Calculated properties

crystal; case; method; closest H(ads)–Co(surf) contact [Å]; closest H(ads)–Al(surf) contact [Å]
single H atom bound to the Al/Co-terminated CoAl(110) slab already bearing 7.7 Cl adatoms per nm²; 0.91 nm² cell; rev-vdW-DF2; 1.66; 1.88